When SrMnCl4 (I41/a) is calculated with r²SCAN+U, Reuss's bound at 300 K, the Reuss bulk modulus at 300 K by r2SCAN+U is 33 GPa. We ran r²SCAN+U+rVV10, Reuss's bound at 300 K on Rb2NiMnCl6 (P4/mmm) and found that its Reuss bulk modulus at 300 K by r2SCAN+U is 39 GPa. When FeAl3O6 (R3) is calculated with r²SCAN+U, Reuss's bound at 300 K, the Reuss bulk modulus at 300 K by r2SCAN+U is 235 GPa. We ran r²SCAN+U, Reuss's bound at 300 K on MnB2O4 (I-4) and found that its Reuss bulk modulus at 300 K by r2SCAN+U is 176 GPa.